Calculated properties

compound & symmetry & theory & formation energy per atom [eV/atom] \\
\hline
tetragonal Li2ZnBr4 & I-4, no. 82 & SevenNet-l3i5 (machine-learned potential) & -1.35 \\